SrK2S2 (P-3m1) was studied in HSE06, where its calculated min. direct gap equals 3.649 eV.

Zn2SiO4 (I-42m) was studied in HSE06, where its calculated min. direct gap equals 5.156 eV. In the lab, Zn2SiO4 (willemite, R-3) shows a band gap of 5.4 eV.

Within GW (G0W0 from PBE), Tl2Ga2S3Te (P3m1) (at 0.5 GPa) is found to have a calculated min. direct gap of 0.358 eV.

In2GaAlN4 (P-42m) ((001) plane strained biaxially by -3%, remaining dimensions unchanged) was studied in HSE06, where its calculated min. direct gap equals 2.169 eV.